{"compound": "tetragonal PbTiO3", "space_group": "P4mm", "method": "GGA-PBEsol", "frequency of the lowest Γ-point optical mode (negative values denote imaginary frequencies) [1/cm]": 89.31, "orientationally averaged electronic relative permittivity ε_r,∞": 7.186, "polarization-averaged long-wavelength refractive index": 2.681, "double refraction (n_e − n_o)": -0.109, "measured": "electronic permittivity = 6.25, refractive index = 2.75 (tetragonal, at 589 nm)"}
{"compound": "Ni3Au2CuSn6", "space_group": "P-3m1", "method": "PET-OMat-S (machine-learned potential)", "frequency of the lowest Γ-point optical mode (negative values denote imaginary frequencies) [1/cm]": 42.70}
{"compound": "NaBeSb", "space_group": "P6_3/mmc", "system": "-0.8% biaxial strain in the (0001) plane", "method": "SevenNet-0+D3(BJ) (machine-learned potential)", "frequency of the lowest Γ-point optical mode (negative values denote imaginary frequencies) [1/cm]": 38.83}
{"compound": "InBNSb", "space_group": "R3m", "method": "GGA-PBEsol", "frequency of the lowest Γ-point optical mode (negative values denote imaginary frequencies) [1/cm]": 79.73}
{"compound": "Hg3STe2", "space_group": "P3m1", "system": "+1.5% uniaxial strain along [0001], other dimensions held", "method": "PET-OMAD-S (machine-learned potential)", "frequency of the lowest Γ-point optical mode (negative values denote imaginary frequencies) [1/cm]": 16.24}
{"compound": "LiSnTeSe", "space_group": "R3m", "method": "GGA-PBE", "frequency of the lowest Γ-point optical mode (negative values denote imaginary frequencies) [1/cm]": 75.05}
{"compound": "Sc5AlN6", "space_group": "C2/m", "method": "SevenNet-0+D3(BJ) (machine-learned potential)", "frequency of the lowest Γ-point optical mode (negative values denote imaginary frequencies) [1/cm]": 133.1}
{"compound": "Ca2La", "space_group": "Fd-3m", "method": "PET-OMAD-S (machine-learned potential)", "frequency of the lowest Γ-point optical mode (negative values denote imaginary frequencies) [1/cm]": 41.48}
{"compound": "LiRh2As", "space_group": "Fm-3m", "system": "at 3 GPa", "method": "PET-OMat-S (machine-learned potential)", "frequency of the lowest Γ-point optical mode (negative values denote imaginary frequencies) [1/cm]": 178.8}
{"compound": "CaMg4Sc", "space_group": "P-6m2", "method": "PET-OMat-S (machine-learned potential)", "frequency of the lowest Γ-point optical mode (negative values denote imaginary frequencies) [1/cm]": 80.97}
{"compound": "HgZn2SeTe2", "space_group": "P3m1", "system": "+3% biaxial strain in the (10-10) plane", "method": "Stillinger-Weber (force field)", "frequency of the lowest Γ-point optical mode (negative values denote imaginary frequencies) [1/cm]": 44.58}
{"compound": "cubic BaSnO3", "method": "rigid-ion Morse (force field)", "frequency of the lowest Γ-point optical mode (negative values denote imaginary frequencies) [1/cm]": 140.4}
{"compound": "wurtzite CdSe", "space_group": "P63mc", "system": "-0.75% biaxial strain in the (0001) plane", "method": "GGA-PBEsol", "frequency of the lowest Γ-point optical mode (negative values denote imaginary frequencies) [1/cm]": 32.41}
{"compound": "Cs2K3CuO2Te", "space_group": "P-4m2", "method": "MACE-MPA-0 (machine-learned potential)", "frequency of the lowest Γ-point optical mode (negative values denote imaginary frequencies) [1/cm]": 33.83}
{"compound": "RuPdNi2Ge4", "space_group": "Pm", "method": "MACE-MPA-0 (machine-learned potential)", "frequency of the lowest Γ-point optical mode (negative values denote imaginary frequencies) [1/cm]": 87.36}
{"compound": "AgCo2Sn", "space_group": "F-43m", "method": "MACE-MPA-0 (machine-learned potential)", "frequency of the lowest Γ-point optical mode (negative values denote imaginary frequencies) [1/cm]": 55.03}
{"compound": "TaNb2PO10", "space_group": "Pm", "method": "MACE-MPA-0 (machine-learned potential)", "frequency of the lowest Γ-point optical mode (negative values denote imaginary frequencies) [1/cm]": -467.4}
{"compound": "cuprite-type Ag2O", "system": "+1.6% biaxial strain in the (001) plane", "method": "r²SCAN", "frequency of the lowest Γ-point optical mode (negative values denote imaginary frequencies) [1/cm]": 42.59}
{"compound": "Fe4Co4CN", "space_group": "P4/mmm", "method": "MACE-MPA-0 (machine-learned potential)", "frequency of the lowest Γ-point optical mode (negative values denote imaginary frequencies) [1/cm]": 104.6}
{"compound": "Zr6CN3", "space_group": "R3", "method": "PET-MAD-S 1.6 (machine-learned potential)", "frequency of the lowest Γ-point optical mode (negative values denote imaginary frequencies) [1/cm]": 159.5}
{"compound": "GaAlSbBi", "space_group": "P3m1", "method": "PET-OMat-S (machine-learned potential)", "frequency of the lowest Γ-point optical mode (negative values denote imaginary frequencies) [1/cm]": 35.70}
{"compound": "TiPtSi", "space_group": "Pnma", "method": "PET-MAD-S 1.6 (machine-learned potential)", "frequency of the lowest Γ-point optical mode (negative values denote imaginary frequencies) [1/cm]": 70.57}
{"compound": "Ga2O2Se", "space_group": "I4/mmm", "method": "AM05", "frequency of the lowest Γ-point optical mode (negative values denote imaginary frequencies) [1/cm]": -99.47}
{"compound": "chalcopyrite CuAlSe2", "space_group": "I-42d", "method": "GGA-PBE", "frequency of the lowest Γ-point optical mode (negative values denote imaginary frequencies) [1/cm]": 59.37}